DFT results

Q: What does PBEsol give for grain boundary diffusion of Hf along the Σ5 (210)[001] symmetric tilt grain boundary in fcc Ir (remark: the same calculation in r2SCAN missed its lab check)?
A: The diffusion barrier of the Hf_IrV_Ir pair along [001] is 2.67 eV, the diffusion barrier of the Hf_IrV_Ir pair along [1$\bar{2}$0] is 3.25 eV and the migration energy of the Hf interstitial or interstitialcy along [001] is 2.61 eV.